First-principles data

TaW2MoS8 (space group P3m1)
functional: r2SCAN+D3(BJ)
DOS near EF (about ±0.4 eV): 0.165 states/eV per atom

CdAuSb (space group P4/nmm, No. 129)
functional: r2SCAN meta-GGA
DOS near EF (about ±0.4 eV): 0.289 states/eV per atom

WSnS4 (space group Imma, No. 74)
functional: DFT (PBEsol)
DOS near EF (about ±0.4 eV): 0.389 states/eV per atom
arithmetic mean of the Voigt and Reuss shear moduli: 24.89 GPa
Young's modulus E in the Hill approximation: 59.84 GPa
VRH Poisson's ratio: 0.202
longitudinal wave speed cL in a polycrystal: 3.533 km/s
speed of sound (shear waves, polycrystal): 2.159 km/s

WMoN2 (space group Amm2)
functional: r2SCAN meta-GGA
DOS near EF (about ±0.4 eV): 0.489 states/eV per atom
energy relative to the P-6m2 ordering with 25% unlike pairs: 3.151 meV per atom

YBiSc8Ga2N12 (space group C2/m)
functional: r2SCAN meta-GGA
DOS near EF (about ±0.4 eV): 0.106 states/eV per atom

W2GeSi3 (space group Cmmm, No. 65), -3% uniaxial strain along [100]
functional: DFT (PBEsol)
DOS near EF (about ±0.4 eV): 0.178 states/eV per atom
strain energy: 15.03 meV per atom
longitudinal stress in uniaxial tension (+) or compression (−): -11.78 GPa

Ta2NbCo9 (space group P4/mmm, No. 123), at 15 GPa
functional: DFT (PBEsol)
DOS near EF (about ±0.4 eV): 0.968 states/eV per atom

Mn5Si3-type Zr5Si3
functional: DFT (PBEsol)
DOS near EF (about ±0.4 eV): 0.514 states/eV per atom